Simulation summary

- HfZrON2 [I4mm], electrons: r2SCAN with spin–orbit coupling thermoelectric power (TEP) at 600 K with doping of 1e+18 per cubic centimetre -567 uV/K, thermoelectric power (TEP) at 600 K with doping of 1e+19 per cubic centimetre -368 uV/K, thermoelectric power (TEP) at 600 K with doping of 1e+20 per cubic centimetre -173 uV/K, thermoelectric power (TEP) at 600 K with doping of 1e+21 per cubic centimetre -29 uV/K
- TiS₃ [No. 11], holes in the valence band: r2SCAN with spin–orbit coupling (remark: The undoped crystal's own electrons and holes change the coefficient by 10 μV/K or more up to 10¹⁹ per cm³ at 600 K and up to 10¹⁹ at 900 K, and the second set's often at heavier doping and lower temperature too. Those values hang on the gap, and on giving electrons and holes the same relaxation time. r2SCAN usually makes a gap too narrow. HSE06 gives these bands a gap of 1.08 eV) thermoelectric power (TEP) at 600 K with doping of 1e+18 per cubic centimetre 273 uV/K, thermoelectric power (TEP) at 600 K with doping of 1e+19 per cubic centimetre 402 uV/K, thermoelectric power (TEP) at 600 K with doping of 1e+20 per cubic centimetre 220 uV/K, thermoelectric power (TEP) at 600 K with doping of 1e+21 per cubic centimetre 94 uV/K
- CdZn₂Te₃ [No. 9], n-type carriers: r2SCAN with spin–orbit coupling thermoelectric power (TEP) at 600 K with doping of 1e+18 per cubic centimetre -300 uV/K, thermoelectric power (TEP) at 600 K with doping of 1e+19 per cubic centimetre -130 uV/K, thermoelectric power (TEP) at 600 K with doping of 1e+20 per cubic centimetre -63 uV/K
- Cd₃BeSe₄ [No. 215], n-type carriers: HSE06 with spin–orbit coupling thermoelectric power (TEP) at 600 K with doping of 1e+18 per cubic centimetre -340 uV/K, thermoelectric power (TEP) at 600 K with doping of 1e+19 per cubic centimetre -159 uV/K, thermoelectric power (TEP) at 600 K with doping of 1e+20 per cubic centimetre -48 uV/K
- SrCaMgAsP [Cmc21], holes: r2SCAN with spin–orbit coupling thermoelectric power (TEP) at 600 K with doping of 1e+18 per cubic centimetre 578 uV/K, thermoelectric power (TEP) at 600 K with doping of 1e+19 per cubic centimetre 382 uV/K, thermoelectric power (TEP) at 600 K with doping of 1e+20 per cubic centimetre 206 uV/K, thermoelectric power (TEP) at 600 K with doping of 1e+21 per cubic centimetre 84 uV/K
- CaTi₂O₅ [No. 55], holes in the valence band: r2SCAN with spin–orbit coupling thermoelectric power (TEP) at 600 K with doping of 1e+18 per cubic centimetre 824 uV/K, thermoelectric power (TEP) at 600 K with doping of 1e+19 per cubic centimetre 625 uV/K, thermoelectric power (TEP) at 600 K with doping of 1e+20 per cubic centimetre 427 uV/K, thermoelectric power (TEP) at 600 K with doping of 1e+21 per cubic centimetre 229 uV/K
- KOH [No. 14], n-type carriers: r2SCAN with spin–orbit coupling thermoelectric power (TEP) at 600 K with doping of 1e+18 per cubic centimetre -485 uV/K, thermoelectric power (TEP) at 600 K with doping of 1e+19 per cubic centimetre -289 uV/K, thermoelectric power (TEP) at 600 K with doping of 1e+20 per cubic centimetre -117 uV/K
- K₂PdH₄ [No. 139], n-type carriers: HSE06 with spin–orbit coupling thermoelectric power (TEP) at 600 K with doping of 1e+18 per cubic centimetre -563 uV/K, thermoelectric power (TEP) at 600 K with doping of 1e+19 per cubic centimetre -366 uV/K, thermoelectric power (TEP) at 600 K with doping of 1e+20 per cubic centimetre -183 uV/K, thermoelectric power (TEP) at 600 K with doping of 1e+21 per cubic centimetre -84 uV/K
- AgAlSe₂ [No. 115], holes in the valence band: HSE06 with spin–orbit coupling thermoelectric power (TEP) at 600 K with doping of 1e+18 per cubic centimetre 707 uV/K, thermoelectric power (TEP) at 600 K with doping of 1e+19 per cubic centimetre 510 uV/K, thermoelectric power (TEP) at 600 K with doping of 1e+20 per cubic centimetre 323 uV/K, thermoelectric power (TEP) at 600 K with doping of 1e+21 per cubic centimetre 161 uV/K
- TaVO₅ [No. 62], n-type carriers: HSE06 with spin–orbit coupling thermoelectric power (TEP) at 600 K with doping of 1e+18 per cubic centimetre -563 uV/K, thermoelectric power (TEP) at 600 K with doping of 1e+19 per cubic centimetre -366 uV/K, thermoelectric power (TEP) at 600 K with doping of 1e+20 per cubic centimetre -188 uV/K, thermoelectric power (TEP) at 600 K with doping of 1e+21 per cubic centimetre -60 uV/K
- SnP₂Se₃S₃ [No. 146], holes in the valence band: HSE06 with spin–orbit coupling thermoelectric power (TEP) at 600 K with doping of 1e+18 per cubic centimetre 693 uV/K, thermoelectric power (TEP) at 600 K with doping of 1e+19 per cubic centimetre 495 uV/K, thermoelectric power (TEP) at 600 K with doping of 1e+20 per cubic centimetre 297 uV/K, thermoelectric power (TEP) at 600 K with doping of 1e+21 per cubic centimetre 108 uV/K
- BaSi₂O₅ [No. 62], n-type carriers: HSE06 with spin–orbit coupling thermoelectric power (TEP) at 600 K with doping of 1e+18 per cubic centimetre -485 uV/K, thermoelectric power (TEP) at 600 K with doping of 1e+19 per cubic centimetre -289 uV/K, thermoelectric power (TEP) at 600 K with doping of 1e+20 per cubic centimetre -120 uV/K
- SrZn(CN₂)₂ [No. 63], holes in the valence band: HSE06 with spin–orbit coupling thermoelectric power (TEP) at 600 K with doping of 1e+18 per cubic centimetre 686 uV/K, thermoelectric power (TEP) at 600 K with doping of 1e+19 per cubic centimetre 488 uV/K, thermoelectric power (TEP) at 600 K with doping of 1e+20 per cubic centimetre 293 uV/K, thermoelectric power (TEP) at 600 K with doping of 1e+21 per cubic centimetre 122 uV/K
- La₂MgSnO₆ [No. 148], holes in the valence band: HSE06 with spin–orbit coupling thermoelectric power (TEP) at 600 K with doping of 1e+18 per cubic centimetre 823 uV/K, thermoelectric power (TEP) at 600 K with doping of 1e+19 per cubic centimetre 624 uV/K, thermoelectric power (TEP) at 600 K with doping of 1e+20 per cubic centimetre 426 uV/K, thermoelectric power (TEP) at 600 K with doping of 1e+21 per cubic centimetre 229 uV/K
- chalcopyrite BeSiAs2 [I-42d], holes: r2SCAN with spin–orbit coupling thermoelectric power (TEP) at 600 K with doping of 1e+18 per cubic centimetre 566 uV/K, thermoelectric power (TEP) at 600 K with doping of 1e+19 per cubic centimetre 370 uV/K, thermoelectric power (TEP) at 600 K with doping of 1e+20 per cubic centimetre 194 uV/K, thermoelectric power (TEP) at 600 K with doping of 1e+21 per cubic centimetre 74 uV/K
- Y2CH2 [P-3m1], electrons: r2SCAN with spin–orbit coupling (remark: The undoped crystal's own electrons and holes change the coefficient by 10 μV/K or more up to 10²¹ per cm³ at 300 K, up to 10²¹ at 600 K and up to 10²¹ at 900 K, and the second set's often at heavier doping and lower temperature too. Those values hang on the overlap, and on giving electrons and holes the same relaxation time. r2SCAN can close a real gap. HSE06 gives these bands no gap) thermoelectric power (TEP) at 600 K with doping of 1e+18 per cubic centimetre -40 uV/K, thermoelectric power (TEP) at 600 K with doping of 1e+19 per cubic centimetre -41 uV/K, thermoelectric power (TEP) at 600 K with doping of 1e+20 per cubic centimetre -48 uV/K, thermoelectric power (TEP) at 600 K with doping of 1e+21 per cubic centimetre -58 uV/K
- LiP₅ [No. 33], holes in the valence band: HSE06 with spin–orbit coupling thermoelectric power (TEP) at 600 K with doping of 1e+18 per cubic centimetre 650 uV/K, thermoelectric power (TEP) at 600 K with doping of 1e+19 per cubic centimetre 452 uV/K, thermoelectric power (TEP) at 600 K with doping of 1e+20 per cubic centimetre 258 uV/K, thermoelectric power (TEP) at 600 K with doping of 1e+21 per cubic centimetre 95 uV/K
- HoBi [Fm-3m], holes: HSE06 thermoelectric power (TEP) at 600 K with doping of 1e+18 per cubic centimetre -10 uV/K, thermoelectric power (TEP) at 600 K with doping of 1e+19 per cubic centimetre -10 uV/K, thermoelectric power (TEP) at 600 K with doping of 1e+20 per cubic centimetre -8 uV/K, thermoelectric power (TEP) at 600 K with doping of 1e+21 per cubic centimetre 9 uV/K
- elpasolite Cs2NaYBr6 [Fm-3m], holes: r2SCAN with spin–orbit coupling thermoelectric power (TEP) at 600 K with doping of 1e+18 per cubic centimetre 748 uV/K, thermoelectric power (TEP) at 600 K with doping of 1e+19 per cubic centimetre 550 uV/K, thermoelectric power (TEP) at 600 K with doping of 1e+20 per cubic centimetre 352 uV/K, thermoelectric power (TEP) at 600 K with doping of 1e+21 per cubic centimetre 162 uV/K
- AlF3 [P4/mbm], electrons: HSE06 with spin–orbit coupling thermoelectric power (TEP) at 600 K with doping of 1e+18 per cubic centimetre -507 uV/K, thermoelectric power (TEP) at 600 K with doping of 1e+19 per cubic centimetre -311 uV/K, thermoelectric power (TEP) at 600 K with doping of 1e+20 per cubic centimetre -136 uV/K
- Ag₂AuPS₄ [No. 42], holes in the valence band: HSE06 with spin–orbit coupling thermoelectric power (TEP) at 600 K with doping of 1e+18 per cubic centimetre 664 uV/K, thermoelectric power (TEP) at 600 K with doping of 1e+19 per cubic centimetre 468 uV/K, thermoelectric power (TEP) at 600 K with doping of 1e+20 per cubic centimetre 281 uV/K, thermoelectric power (TEP) at 600 K with doping of 1e+21 per cubic centimetre 132 uV/K
- BaAl₂Se₄ [No. 66], holes in the valence band: HSE06 with spin–orbit coupling thermoelectric power (TEP) at 600 K with doping of 1e+18 per cubic centimetre 661 uV/K, thermoelectric power (TEP) at 600 K with doping of 1e+19 per cubic centimetre 464 uV/K, thermoelectric power (TEP) at 600 K with doping of 1e+20 per cubic centimetre 272 uV/K, thermoelectric power (TEP) at 600 K with doping of 1e+21 per cubic centimetre 104 uV/K
- Ba₂Ti₃O₈ [No. 12], holes in the valence band: r2SCAN with spin–orbit coupling thermoelectric power (TEP) at 600 K with doping of 1e+18 per cubic centimetre 779 uV/K, thermoelectric power (TEP) at 600 K with doping of 1e+19 per cubic centimetre 581 uV/K, thermoelectric power (TEP) at 600 K with doping of 1e+20 per cubic centimetre 384 uV/K, thermoelectric power (TEP) at 600 K with doping of 1e+21 per cubic centimetre 195 uV/K
- RbZnBe₃F₉ [No. 188], n-type carriers: r2SCAN with spin–orbit coupling thermoelectric power (TEP) at 600 K with doping of 1e+18 per cubic centimetre -520 uV/K, thermoelectric power (TEP) at 600 K with doping of 1e+19 per cubic centimetre -324 uV/K, thermoelectric power (TEP) at 600 K with doping of 1e+20 per cubic centimetre -145 uV/K